Calculated properties

Within one-shot HSE06 on r²SCAN+rVV10 orbitals and geometries, a slab model of the tetragonal Hf0.5Zr0.5O2 (110) surface (P42/nmc, free-standing, 8 cation layers) (indices defined for lattice constants 3.6, 3.6, 5.2 Å, hafnium and zirconium occupying alternate planes, double-sided adsorption with 2 H2O per side in a 26 Å² cell) (remark: not checked against measurements) is found to have a relative energy of the parent bulk polymorph, referenced to bulk monoclinic P21/c of 125.9 meV per cation.
Within HSE06 on r²SCAN+rVV10 geometries, a freestanding HfO2 membrane with (010) faces and 2 cation layers, derived from the antipolar orthorhombic Pbca polymorph (indices based on a 10.0 × 5.2 × 5.0 Å unit cell, bare surfaces) (remark: not checked against measurements) is found to have a relative energy of the parent bulk polymorph, referenced to bulk monoclinic P21/c of 57.8 meV per cation.
Within one-shot HSE06 on r²SCAN+rVV10 orbitals and geometries, a freestanding ZrO2 membrane with (110) faces and 4 cation layers, derived from the centrosymmetric Pbcn polymorph (2 adsorbed H2O per face per 39 Å² surface unit cell, indices based on a 5.0 × 5.6 × 5.2 Å unit cell) (remark: not checked against measurements) is found to have a relative energy of the parent bulk polymorph, referenced to bulk monoclinic P21/c of 108.6 meV per cation.